Calculated properties

unsupported 6-cation-layer Hf0.5Zr0.5O2 (100) slab cleaved from the centrosymmetric orthorhombic Pbcn phase, uncapped, strained -3% along both in-plane axes, Hf and Zr each occupying every other cation plane, face indexed on a 4.9 × 5.7 × 5.2 Å lattice / one-shot HSE06 on r2SCAN+rVV10 orbitals and geometries (remark: not checked against measurements; the film left that phase as it relaxed, and what it became depends on the search; the k-mesh can miss a band edge) / average ionization potential of the two surfaces: 8.39 eV / EA (average of both surfaces): 3.23 eV / theoretical bandgap (counting any surface states): 5.17 eV
a free-standing (011) film of 8 cation layers cut from polar orthorhombic (Pca21) ZrO2, polar axis c, with 3 HF taken up on each face per 38 Å² cell / one-shot HSE06 on r2SCAN+rVV10 orbitals and geometries (remark: this method missed its lab check; sensitive to the arrangement of H; the k-mesh can miss a band edge) / depth of the bulk valence band maximum below the vacuum level of the positive polar face: 7.71 eV / bulk-referenced ionization potential of the negatively polarized surface: 9.07 eV
Pca2_1 HfO2 (001) slab in vacuum (3 cation layers), polar along c, 1×2 lateral cell, O²⁻ excess on the positive face and equal deficit on the negative face, each 1 per 52 Å² / r2SCAN+rVV10 (remark: the same calculation in HSE06 missed its lab check; it may have no barrier to the lower form; only metastable; the k-mesh can miss a band edge) / depth of the bulk valence band maximum below the vacuum level of the positive polar face: 8.65 eV / bulk-referenced ionization potential of the negatively polarized surface: 7.88 eV
substrate-free brookite-type TiO2 film ((001) orientation, 10 cation layers), hkl relative to a 9.2 Å × 5.4 Å × 5.1 Å cell, unpassivated / one-shot HSE06 on r2SCAN+rVV10 orbitals and geometries (remark: not checked against measurements; the k-mesh can miss a band edge) / average ionization potential of the two surfaces: 8.20 eV
a free-standing (01-12) film of 8 cation layers cut from α (corundum, R-3c) Ga2O3, indexed on a 5.0 × 5.0 × 13.4 Å cell, with 1 HF taken up on each face per 27 Å² cell / r2SCAN+rVV10 (remark: not checked against measurements; sensitive to the arrangement of H; the k-mesh can miss a band edge) / average ionization potential of the two surfaces: 8.23 eV / EA (average of both surfaces): 5.08 eV / theoretical bandgap (counting any surface states): 3.15 eV
Pca2_1 Hf0.5Zr0.5O2 (100) slab in vacuum (6 cation layers), polar axis c, Hf and Zr in alternate planes, 1×2 cell, bare, doped with 1 Si for Hf per 51 Å² cell, dopants in the middle layers / one-shot HSE06 on r2SCAN+rVV10 orbitals and geometries (remark: not checked against measurements; includes the doped film's leaving its phase; the k-mesh can miss a band edge) / ionisation energy (face with the higher vacuum level before doping): 8.33 eV / ionisation energy (face with the lower vacuum level before doping): 8.18 eV / electron affinity (face with the higher vacuum level before doping): 3.08 eV / electron affinity (face with the lower vacuum level before doping): 2.93 eV / theoretical bandgap (counting any surface states): 5.26 eV
free-standing (100) film of 2 cation layers cut from body-centred tetragonal (P42/mnm) GaN, hkl relative to a 5.5 Å × 5.5 Å × 3.2 Å cell, unpassivated / r2SCAN+rVV10 (remark: not checked against measurements; the k-mesh can miss a band edge) / average ionization potential of the two surfaces: 5.74 eV / EA (average of both surfaces): 3.14 eV / theoretical bandgap (counting any surface states): 2.60 eV
(11-20) slab in vacuum with 10 cation layers cleaved from bulk wurtzite AlN (space group P6_3mc), relaxed in-plane lattice parameters, as-cut surface areas, clean surfaces / one-shot HSE06 on r2SCAN+rVV10 orbitals and geometries (remark: not checked against measurements; the k-mesh can miss a band edge) / average ionization potential of the two surfaces: 6.68 eV / EA (average of both surfaces): 2.25 eV / theoretical bandgap (counting any surface states): 4.43 eV
a free-standing (100) film of 6 cation layers cut from polar orthorhombic (Pca21) ZrO2, polar axis c, 1×2 cell, bare, doped with 1 Sr for Zr and 1 O vacancy per 51 Å² cell, dopants in the second cation layer / r2SCAN+rVV10 (remark: not checked against measurements; includes a move of the O vacancy to the surface; the k-mesh can miss a band edge) / dopant-side surface ionization potential: 7.38 eV / ionisation energy of the far face: 7.58 eV / electron affinity χ on the dopant side: 3.36 eV / electron affinity of the far surface: 3.56 eV / theoretical bandgap (counting any surface states): 4.02 eV